Computed values

compound  system  method  remark  Eea relative to the bulk conduction-band edge (mean of both sides) [eV]
freestanding Hf₀.₅Zr₀.₅O₂ membrane with (1̄01) faces and 8 cation layers, derived from the monoclinic P21/c polymorph  alternate-plane Hf/Zr ordering, ε_biaxial = -3%, bare surfaces  one-shot HSE06 on r2SCAN+rVV10 orbitals and geometries  not checked against measurements; the k-mesh can miss a band edge  2.18